Simulation summary

crystal, symmetry, method, lowest zone-centre optic mode frequency (negative when imaginary) [1/cm]
VMoSi, F-43m, PET-OMat-S (machine-learned potential), 160.7